First-principles data

compound	space group	functional	remark	result	experiment
Ca6As2PS	P21/c	r²SCAN+rVV10	-	saturation magnetic polarisation Js 0.043 T; spin polarization ratio at the Fermi level 97 %	-
monoclinic Ba3In2Sb4	C2/m	r²SCAN+rVV10	-	average volume per atom 36 Å3/atom	-
LaRhC2	P41	r2SCAN	-	occupation n_5d per La atom 1.8; occupied La 5d band centre relative to EF -3.56 eV; occupation n_4f per La atom 0.2; occupied La 4f band centre relative to EF -2.25 eV; occupation n_4d per Rh atom 8.0; occupied Rh 4d band centre relative to EF -2.93 eV	-
tetragonal SrPdAs	I41md	r2SCAN	-	shear modulus 32.7 GPa; E 85.4 GPa; Poisson's coefficient ν 0.31; volumetric mass density 6.36 g cm⁻³; bulk modulus 72.6 GPa; universal elastic anisotropy (AU) 0.09	-
orthorhombic CaYCuSi3	Fmmm	r2SCAN	-	avg. Bader charge (Ca) 1.38 e; avg. Bader charge (Y) 1.67 e; avg. Bader charge (Cu) -0.68 e; avg. Bader charge (Si) -0.79 e	-
rhombohedral Sc2(CN2)3	R-3c	r²SCAN shifted to the HSE06 gap	-	long-wavelength limit of the optical refractive index n∞ 2.05; electronic dielectric constant 4.20; refractive index at 589 nm 2.13; birefringence Δn at long wavelengths 0.724; birefringence at 589 nm 0.812; Abbe number 18	-
tetragonal FeIrCuZn	I-4m2	HSE06	-	computed Eg 0.0 eV	-
hexagonal NbNiGa	P63/mmc	r2SCAN	-	magnetization M 0.0 Bohr magnetons per atom	-
CsEu2I5	P21/c	r²SCAN+rVV10	-	incompressibility 21 GPa	-
hexagonal Y3Pt2AgIn3	P-62m	r2SCAN	-	reflectance at 450 nm 47 %; reflectance at 550 nm 54 %; reflectance at 633 nm 53 %; reflectance at 650 nm 54 %	-
monoclinic Na4P2Se6	C2/m	r²SCAN+rVV10 shifted to the HSE06 gap	-	long-wavelength limit of the optical refractive index n∞ 2.21; electronic dielectric constant 4.90; refractive index at 589 nm 2.33; birefringence Δn at long wavelengths 0.223; birefringence at 589 nm 0.259; Abbe number 13	-
cubic Eu2FeH6	Fm-3m	r2SCAN	-	K/G 1.65; vl 4.13 km/s; shear sound velocity 2.39 km/s; vm 2.65 km/s; Debye temperature θD 359 K; minimal lattice thermal conductivity (k_min) 1.0 W/(m·K)	-
tetragonal Sr2NiIr3Si4	P-4m2	r2SCAN	-	strontium electric field gradient (Vzz) 3.07 ×10²¹ V/m²; EFG asymmetry parameter η at the Sr site 0.37; absolute value of eQV_zz/h at the strontium nucleus 22.7 MHz; highest zero-field quadrupole resonance frequency of the Sr nuclei 3.73 MHz; nickel electric field gradient (Vzz) -1.17 ×10²¹ V/m²; EFG asymmetry parameter η at the Ni site 0.00	-
rhombohedral Mn3Ni4Zn	R-3m	r2SCAN	-	saturation magnetic polarisation Js 1.76 T; spin polarization ratio at the Fermi level -10 %	-
Mn2(SO4)3	C2/c	r²SCAN+U	-	average Bader volume of Mn 8.7 Å³; average Bader volume of S 3.5 Å³; average Bader volume of O 15.2 Å³	-
MgRuF6	R-3	r2SCAN	-	occupation n_4d per Ru atom 5.5; occupied Ru 4d band center relative to the valence band maximum -4.05 eV; occupation n_2p per F atom 5.6; occupied F 2p band center relative to the valence band maximum -4.88 eV	-
monoclinic Li3Sc2(PO4)3	P21/c	r2SCAN	-	average volume per atom 12 Å3/atom	-
Ba2CeCu2Se5	C2/m	r²SCAN+rVV10	-	electron effective mass m* 21.00 m0	-
tetragonal Li2TlInS4	I-4	r2SCAN	-	energy above hull (E_hull) 1 meV atom⁻¹; cohesive energy of the solid 3.38 eV per atom; volumetric mass density 4.11 g cm⁻³; SOC-corrected formation energy -0.944 eV per atom	-
ferroelastic Pb3(PO4)2	-	r²SCAN+rVV10	-	nearest-neighbour bond length d(P–O) 1.54 Å; nearest-neighbour bond length d(Pb–O) 2.37 Å	-
dhcp Sm	-	r2SCAN	-	average Bader volume of Sm 33.8 Å³	-
orthorhombic CaYCuTeSe2	Cmcm	r²SCAN+rVV10	elastically unstable	volumetric mass density 5.25 g cm⁻³	-
cubic Rb2NaAgF6	Fm-3m	r2SCAN	-	E_f -2.4 eV per atom	-
tetragonal Na2SnGeO5	P4/nmm	r2SCAN	-	mh (∥ ab) 23 m0; hole mass parallel to the c-axis 14 m0	-
Rb3BiCd2O6	C2/m	r²SCAN shifted to the HSE06 gap	-	long-wavelength limit of the optical refractive index n∞ 1.98; electronic dielectric constant 3.91; refractive index at 589 nm 2.05; birefringence Δn at long wavelengths 0.075; birefringence at 589 nm 0.083; direct absorption edge (α = 1 μm⁻¹) 3.09 eV	-
orthorhombic SrSi2B2O8	Pnma	r2SCAN	-	incompressibility 98 GPa	-
monoclinic K2BaI4	C2/m	r²SCAN+rVV10	-	energy above hull (E_hull) 78 meV atom⁻¹; cohesive energy of the solid 3.20 eV per atom; volumetric mass density 3.51 g cm⁻³; SOC-corrected formation energy -1.772 eV per atom	K2BaI4 (I-43d): density 4.12 g/cm³ (Eu2+-doped)
tetragonal Y2Ni3Ga4Al	P-4m2	r2SCAN	-	L* (CIELAB colour) 76; redness (a*) 5; b* 6; C* 8	-
triclinic C16H12ClFO2S	P-1	r²SCAN+rVV10 shifted to the HSE06 gap	-	direct absorption edge (α = 1 μm⁻¹) 3.50 eV; computed offset of the absorption onset above the band gap 0.05 eV; direct absorption edge (α = 10 μm⁻¹) 3.57 eV; absorption coefficient at 589 nm from direct transitions 0.00 per μm; η_max of an ideal 0.5 μm thick solar cell (direct transitions only) 1.3 %	-
tetragonal LaNiPdSn2	P4/nmm	r2SCAN	-	real part of the dielectric function at 633 nm -3.9; imaginary part of the dielectric constant at a wavelength of 633 nm 12	-
ε-Co	P4132	r2SCAN	-	average Bader volume of Co 10.9 Å³	-
tetragonal Zr2Ni2In	P4/mbm	r2SCAN	-	E_f -0.5 eV per atom	-